Computed values

formula; system; theory; remark; result
bare Ru(0001) surface; "reaction Ru(chd)(CO)3 → Ru(chd)(CO)3* (between the inhibitors; Ru(chd)(CO)3 = tricarbonyl(1,3-cyclohexadiene)ruthenium) at a full inhibitor layer of ethanol (bound by EtOH → C2H5O* + ½ H2; 5.7 per nm²), less one molecule per cell,, 1.57 nm² cell, gas at 10 Pa"; transition-state theory on r²SCAN+rVV10; "not checked against measurements; from a constrained structure, not a true saddle; the top may be a constrained point on the way into the layer; with estimated vibrations"; "log10 of the prefactor of the reaction from the adsorbed state in s⁻¹ (250 °C) 10.6; log10 of the rate constant of the reaction from the adsorbed state in s⁻¹ (250 °C) 3.2"
amorphous TiO2 with 4.1 OH per nm²; "reaction [C4H10O3P]H* + Hf(NMe2)4 → [C4H10O3P]Hf(NMe2)3* + HNMe2 (Hf(NMe2)4 = tetrakis(dimethylamido)hafnium) at a full inhibitor layer of butylphosphonic acid (bound by BuPO3H2 + OH* → PC4H10O3* + H2O; 3.4 per nm²), 1.46 nm² cell, gas at 10 Pa"; transition-state theory on r²SCAN+rVV10; "not checked against measurements; from a constrained structure, not a true saddle; one patch of a glass that a learned potential made; with estimated vibrations"; "log10 of the prefactor of the reaction from the adsorbed state in s⁻¹ (250 °C) 9.2; log10 of the rate constant of the reaction from the adsorbed state in s⁻¹ (250 °C) 10.3; log10 of the reverse rate constant in s⁻¹ (250 °C) 4.3; log10 of the reaction probability per collision (250 °C) -0.4"
amorphous SiO2 surface bearing 4.1 OH groups per nm²; "reaction [C4H7O2]* + HfCp(NMe2)3 → NMe2* + [C4H7O2]Hf(C5H5)(NMe2)2 (HfCp(NMe2)3 = (cyclopentadienyl)tris(dimethylamido)hafnium) at a full inhibitor layer of butanoic acid (bound by nPrCOOH + OH* → C4H7O2* + H2O; 3.4 per nm²), less one molecule per cell,, 1.45 nm² cell, gas at 10 Pa"; transition-state theory on r²SCAN+rVV10; "not checked against measurements; a higher saddle may lie on the way; an unconfirmed saddle; one patch of a glass that a learned potential made; the slab has a lower form; with estimated vibrations"; "log10 of the prefactor of the reaction from the adsorbed state in s⁻¹ (250 °C) 10.2; log10 of the rate constant of the reaction from the adsorbed state in s⁻¹ (250 °C) -7.1"
bare Cu(111) surface; "reaction [C6H6N]* + RuCp2 → C5H5* + [C6H6N]Ru(C5H5) (RuCp2 = bis(cyclopentadienyl)ruthenium) at a full inhibitor layer of aniline (bound by aniline → C6H6N* + ½ H2; 5.4 per nm²), less one molecule per cell,, 1.48 nm² cell, gas at 10 Pa"; transition-state theory on r²SCAN+rVV10; "not checked against measurements; a higher saddle may lie on the way; a lower path may exist; an inhibitor lifts off the surface, over an unknown barrier; from a constrained structure, not a true saddle; with estimated vibrations"; "log10 of the prefactor of the reaction from the adsorbed state in s⁻¹ (250 °C) 12.7; log10 of the rate constant of the reaction from the adsorbed state in s⁻¹ (250 °C) -24.9"